Calculations on the (100) face of ThCr2Si2-type BaPd₂As₂ (9.0 Å film) with DFT-PBE yield a work function of 3.73 eV.
Calculations on the (101̄0) face of Sn₂CGe (space group P6₃mc, no. 186) (10.1 Å film) with DFT-PBE (remark: doubtful: it includes the strain energy of another functional's geometry) yield a surface energy of 0.47 J/m2.
Calculations on the (110) face of SiO₂ (space group I4̄, no. 82) (18.8 Å film) with DFT-PBE yield a surface energy of 1.58 J/m2. Experiment gives SiO2 (phase not stated) a mean surface energy of 0.3 J/m².
Calculations on the (11-20) surface of TaSiC2 (space group R3m) (8.0 Å film) with DFT-PBEsol yield a surface energy of 2.09 J/m2.
Calculations on VNbO5 (space group P2/m) with DFT-PBEsol (remark: doubtful) yield a lattice constant a of 5.381 Å and a lattice constant c of 11.90 Å.
Calculations on a neutral K-site vacancy in KPt₂Se₃ (space group R3̄m, no. 166) (24-atom cell) with LAK (remark: doubtful: the moment doesn't fit the electron count, so bands are partly filled on this k-mesh) yield a net spin moment of the cell of 0.710 μB and a largest spin moment on one atom of 0.053 μB.
With DFT-HSE06, we obtain for the (010) surface of In2GaAl3P3As3 (space group Cm) (6.1 Å film) a theoretical smallest direct gap of 1.266 eV.
Calculations on a (110)-oriented slab of BPC₂ (about 11 Å thick ({112} on the underlying tetragonal axes), with In for the outermost B) with DFT (LDA) yield an ionization energy of 4.79 eV.